DFT results

Formula  System  Theory  Remark  Δz of the Zr atom (positive outward) [angstrom]  Number of bonds still linking the Zr atom to the surface
bare monoclinic ZrO2(-111)  top Zr atom (originally bonded to 6 O) carrying 3 tfac (the surface has 3 H on its O atoms; tfac = trifluoroacetylacetonate), 1.33 nm² cell  r2SCAN+rVV10  a state may be metastable; crowded by its periodic images  1.48  3